## CoIrRuNb (#47)
RPBE results
volume: 14.3 Å³ per atom

## AsCuS2 (#156)
DFT (PBE) results
volume: 18.6 Å³ per atom

## ZrN (#194), constrained to the NbN lattice
AM05 results
density of states within about 0.2 eV of the Fermi level: 0.292 states/eV per atom

## TiHfPb2O6 (#225), (001) biaxial strain, ε = -1.5%
DFT (PBEsol) results
density: 9.639 g/cm³
mean distance to the nearest neighbour: 2.119 Å
shortest distance from Ti to its first shell of neighbours: 1.919 Å
longest distance from Ti to its first shell of neighbours: 1.981 Å
strain normal to the (001) plane: 1.071 %

## PdCo6 (#164), under biaxial strain of +1.5% in the (0001) plane, other dimensions fixed
PET-OMat-S (machine-learned potential) results
energy relative to the unstrained cell: 6.877 meV/atom
mean in-plane stress, positive in tension: 6.162 GPa

## Ni7Gd3P4 (#12)
PBE+U results
volume: 14.4 Å³ per atom

## TiOF2 (#123), under 6 GPa
DFT-LDA results
volume: 13.1 Å³ per atom

## GaTe, sheet, on the lattice of GaSe
HSE06@PBE results
theoretical smallest direct gap: 2.973 eV